platinum nickel silicide PtNiSi (F-43m), (110) slab, film thickness 3.9 Å | DFT (LDA) (remark: doubtful: it includes the strain energy of another functional's geometry) | surface formation energy 2.1 J/m^2
Fe (I4/mmm) | DFT (r2SCAN) | electronic DOS in a window of about ±0.4 eV centered on the Fermi energy 1.124 states/eV per atom | largest local magnetic moment (spin contribution) 2.215 μ_B; vs measured: Fe (fcc, Fm-3m): ordered moment 0.7 μB (for Fe, metastable fcc phase)
Cd1 S4 Se2 Zn5 (P3m1), neutral selenium-on-zinc antisite (site 5 of 5), supercell of 36 atoms | DFT-PBE | calculated widest gap in the density of states around E<sub>F</sub> 0.887 eV | calculated energy of the lowest unoccupied state relative to the highest occupied state 0.887 eV
2H-MoSe<sub>2</sub>, neutral native selenium interstitial, supercell of 24 atoms | PBE+D3(BJ) | displacement d<sub>max</sub> of the most displaced host atom 0.305 Å
HfZrN2 (P4/mmm), (110) surface, 4.6 Å film | DFT-PBEsol | electronic DOS in a window of about ±0.2 eV centered on the Fermi energy 0.504 states/eV per atom
(001)-oriented TiO<sub>2</sub>-B surface, film thickness 12.7 Å | DFT (LDA) | calculated energy band gap 2.4 eV; vs measured: TiO2 (TiO2 (B), C2/m): band gap 3.0 eV (n-type)
anatase-type SnO2 (I41/amd) | HSE06@PBE | calculated min. direct gap 3.697 eV; vs measured: SnO2 (rutile, P42/mnm): band gap 3.7 eV (0 K)
Mo1 S3 Te1 Ti1 (P3m1), neutral sulfur vacancy (site 2 of 3), supercell of 24 atoms | PBE+D3(BJ) (remark: doubtful) | cell spin magnetic moment 0.002 μ_B
InGaSbP (Cm) | DFT-PBEsol | alloy formation enthalpy from the P3m1 parent compounds InGaSb<sub>2</sub> and InGaP<sub>2</sub> 3.643 meV atom⁻¹
Ta2W2Mo (I4mm) | PET-MAD-S 1.6 (machine-learned potential) | lowest zone-center optical phonon frequency (negative if imaginary) 88.53 cm^-1
RbTl<sub>2</sub>Bi intermetallic (I4/mmm), neutral thallium vacancy, referenced to the elemental phases, 32 atoms per supercell, biaxial ε<sub>∥</sub> = -0.8% in (001) | PET-OMAD-S (machine-learned potential) | formation energy 0.1 eV
hafnium tantalum niobium carbide HfTa<sub>2</sub>NbC<sub>4</sub> (P2/m), neutral tantalum vacancy (site 2 of 2), 32-atom supercell, referenced to the pure elements | DFT (r2SCAN) (remark: doubtful: it includes the strain energy of another functional's geometry) | formation energy 5.1 eV